Simulation summary

PBEsol predicts that orthorhombic Re2 W1 (space group No. 69) has an average volume per atom of 15.0 Å3/atom. r2SCAN+rVV10 gives trigonal Mo1 N2 Ti1 (space group No. 164) (on the lattice of ZrMoN2) an average Fermi velocity of 3.275 10⁵ m/s. PBE predicts that Ag2PdPbO4 (space group I-4m2) has an average volume per atom of 14.3 Å3/atom. SevenNet-l3i5 (machine-learned potential) predicts that rhombohedral Al2 Bi1 P1 (space group No. 166) (on the lattice of Al2PSb) (remark: without LO-TO splitting) has a maximum zone-center phonon frequency (no LO-TO splitting) of 284 cm⁻¹.